Compound & Case & Functional & Remark & Transition-state energy relative to that on the clean surface, both referenced to the gas phase [eV] \\
\hline
elementary step NH$_{3}$* → NH$_{2}$* + H* on Mo(321) precovered with 2.4 cyclopentadienyl groups per nm² & in-plane cell area 1.67 nm² & optB88-vdW//rev-vdW-DF2 & the same calculation in rev-vdW-DF2 missed its lab check on clean surfaces' barriers; the layer has a lower arrangement that the search missed; the clean surface's cell may differ in width & 0.56 \\